## Cu2MgSe2 in #166
MACE-MPA-0 (machine-learned potential) results
min. optical phonon freq. at Γ (imag. as negative): 59.32 cm⁻¹

## (100)-oriented BaO3RhSr surface in #12, 6.5 Å thin film
hybrid DFT (HSE06) results
N(E) within ~0.2 eV of EF: 0.287 states/eV per atom

## Pt7Ag2 in P-31m, Ni substituting for Pt (next to 6 Ag and 6 Pt), 1 in 21
DFT (PBEsol) results
lattice parameter a: 4.774 angstrom
length of lattice vector c: 6.903 angstrom
doped-site bond distance d_avg, averaged over the 12 nearest neighbours: 2.743 angstrom
ΔV/V (per-atom volumes): -0.908 %

## BaH4I2O2 in #15, Te_I defect, on 1 of 8 sublattice sites
DFT (PBEsol) results
energy of substitution: 2.5 eV

## KCoCl3, (10-10) film, about 12 Å thick (on the ordered crystal's own axes)
DFT (r2SCAN) results
maximum local spin moment: 2.612 μ_B

## Ag3Bi3ZrS8 in R-3m, neutral Ag-on-Bi antisite, 30-atom cell, from the pure elements
DFT (r2SCAN) results
formation enthalpy: 1.5 eV

## Y6C2NTe3, (010) film, about 11 Å thick ({11-20} on the underlying hexagonal axes), with S for the outermost Te
hybrid DFT (HSE06) results
WF: 2.9 eV

## W2B in I4/mcm, Al substituting for W, 1 in 16
AM05 results
remark: doubtful: it includes the strain energy of another functional's geometry
energy of substitution: 0.3 eV

## LuNbO8Si2 in #82, Sb_Si defect (site 2 of 2), on 1 of 8 sublattice sites
DFT (PBEsol) results
remark: doubtful
energy of substitution: 6.3 eV

## Cd2S3SeZn2 in #160
DFT (LDA) results
remark: doubtful: it includes the strain energy of another functional's geometry
enthalpy of formation: -0.7 eV per atom

## H4NiRb2 in #139
DFT (PBEsol) results
ε(0): 6

## AlCaPtSr in #160
DFT (r2SCAN) results
lattice parameter a: 4.302 angstrom
length of lattice vector c: 23.73 angstrom

## (11-20)-oriented HgSeSn surface in #156, 4.1 Å thin film
hybrid DFT (HSE06) results
calculated smallest valence-to-conduction band gap at the same k-point: 1.819 eV

## Al3N5Sc2 in #44
DFT (r2SCAN) results
calculated widest DOS gap near the Fermi level EF: 3.122 eV
calculated HOMO-LUMO gap: 3.122 eV

## (001)-oriented GeScZr surface in #129, 15.0 Å thin film
r2SCAN+rVV10 results
N(E) within ~0.2 eV of EF: 0.590 states/eV per atom

## (110)-oriented HfO4Zr surface in #141, 5.3 Å thin film
hybrid DFT (HSE06) results
calculated smallest valence-to-conduction band gap at the same k-point: 3.583 eV

## (010)-oriented Hg3SeTe4Zn2 surface in #44, 4.4 Å thin film
DFT (PBEsol) results
γ_surf: 0.2 J m-2

## CaIrP, (100) surface slab, approximately 8 Å thick, indexed in the unit cell of the ordered structure
hybrid DFT (HSE06) results
calculated E_gap: 0.0 eV

## Co4BC in Fdd2
hybrid DFT (HSE06) results
N(E) within ~0.4 eV of EF: 0.464 states/eV per atom

## AgCl in P42/mnm
hybrid DFT (HSE06) results
calculated E_gap: 2.6 eV
expt.: AgCl (Fm-3m): band gap 3.25 eV (0 K, indirect)

## GeHfPt in #157, Co_Pt defect, on 1 of 9 sublattice sites
r2SCAN+SOC results
remark: doubtful: the cells may differ in a second way, such as a distortion that only some of them made, so their differences needn't come from the stated change
N(E) within ~0.4 eV of EF: 0.376 states/eV per atom

## AlTi2 in #62
DFT (LDA) results
remark: doubtful: it includes the strain energy of another functional's geometry
enthalpy of formation: -0.3 eV per atom

## Sr2Pd3AuGa4 in P-4m2
MVS results
N(E) within ~0.4 eV of EF: 0.483 states/eV per atom

## Co3Si7 in #229
GFN1-xTB (tight binding) results
bulk modulus B0: 149 GPa

## GaIr3La2 in #166, neutral V_Ga defect, 24-atom supercell, referenced to the pure elements
hybrid DFT (HSE06) results
remark: doubtful: it includes the strain energy of another functional's geometry
formation enthalpy: 3.1 eV

## GeSi3 in #6, As_Ge defect (next to 4 Si), on 1 of 8 sublattice sites
hybrid DFT (HSE06) results
calculated widest DOS gap near the Fermi level EF: 0.254 eV
calculated HOMO-LUMO gap: 0.000 eV

## Li2ScSe4Y in #10, neutral Y_Li defect (site 2 of 2), 32-atom supercell, referenced to the pure elements
DFT (LDA) results
remark: doubtful: it includes the strain energy of another functional's geometry
formation enthalpy: -1.2 eV

## CaAgBi in Cmc21, neutral Ag vacancy, 24-atom cell
DFT (r2SCAN) results
average outward relaxation of the first-neighbor shell around the defect: -0.103 angstrom
displacement d_max of the most displaced host atom: 0.211 angstrom

## (100)-oriented MoTaV surface in #129, 6.2 Å thin film
DFT (PBEsol) results
γ_surf: 3.2 J m-2

## BaI2MgS2Sr in #107
MACE-MPA-0 (machine-learned potential) results
average volume per atom: 31 A^3/atom

## NiRu2 in #63
DFT (PBEsol) results
min. optical phonon freq. at Γ (imag. as negative): 155.8 cm⁻¹

## Cs2SrSn2S4 in C2/m
DFT (PBEsol) results
enthalpy of formation: -1.2 eV per atom